First-principles data

The recoil ejection of Co from the surface of bare Co(0001) (kick along the outward normal to the Co atom, which has 9 Co-Co bonds to the surface and is outermost, 0.63 nm² cell at 0 K, one trajectory after a recoil of 6.708 eV) was studied in r²SCAN molecular dynamics, where its vertical rise Δz of Co at 12.77 fs equals 0.59 Å, its vertical rise Δz of Co at 23 fs equals 1.04 Å, its vertical rise Δz of Co at 36.3 fs equals 1.57 Å, its vertical rise Δz of Co at 48.68 fs equals 2.02 Å, its vertical rise Δz of Co at 65.88 fs equals 2.55 Å and its vertical rise Δz of Co at 86.93 fs equals 3.08 Å.